Calculated properties

- orthorhombic Rh₄HfScSi₂ (space group No. 38): DFT-r2SCAN unscreened plasma energy of free electrons 3.38 eV, least unscreened plasma energy over polarisations 2.62 eV, lowest plasmon 19.44 eV, sunlight absorbed by an opaque piece 52 %, daylight through a 10 nm film 24 %, width of hyperbolic range 0.14 eV
- cubic Al₁₂GaY₄ (space group No. 229): DFT-r2SCAN nearest neighbours (Al–Al) 2.72 Å, nearest neighbours (Ga–Al) 2.72 Å, nearest neighbours (Y–Al) 3.08 Å
- Ta4VRu3 (space group Pmmm): DFT-r2SCAN volume 15.6 Å³ per atom
- monoclinic Na₂TeO₃ (space group No. 14): DFT-r2SCAN electron density of states mass 1.9 m_e, effective density of conduction states at 300 K 6.4e+19 per cm³, distance to the next conduction band 0.00 eV, hole mass 1.2 m_e, hole density of states mass 1.8 m_e, effective density of valence states at 300 K 6.2e+19 per cm³